Computed values

K3ScOs2O9 (space group P-3m1, no. 164); r2SCAN meta-GGA; n(K 3p) per atom summed over filled states: 5.9; occupied K 3p band centre relative to EF: -12.65 eV; n(Sc 3d) per atom summed over filled states: 1.3; occupied Sc 3d band centre relative to EF: -4.03 eV; n(Os 5d) per atom summed over filled states: 5.1; occupied Os 5d band centre relative to EF: -5.57 eV